## amorphous InGaZnO₄ (a-InGaZnO₄), Zn atom (bonded to 4 O; to 5 O without the defect; 2.33 Å from the defect) at an O vacancy holding one H (charge +1; as H on metal; the missing O was bonded to 1 In and 2 Zn; nearest metals Zn at 2.0 Å, In at 2.1 Å, Zn at 2.3 Å, Ga at 2.8 Å and Ga at 3.0 Å)
LAK on r²SCAN geometries results
remark: such values missed their lab check; a learned potential made the glass
quadrupole coupling C_Q of ⁶⁷Zn: -16.0 MHz